Simulation summary

r2SCAN gives sample 2 of Si0.5Ge0.5 contacted by amorphous Ti0.62(Si,Ge)0.38 with the Si atom at site 1 of plane 4 (adjacent to 2 Ge and 2 Si) replaced by P a dopant-induced volume change ΔV of 0.329 Å³, a residual ΔE after dopant removal of 0.00051 eV and a residual volume change after dopant removal (absolute value) of 0.065 Å³.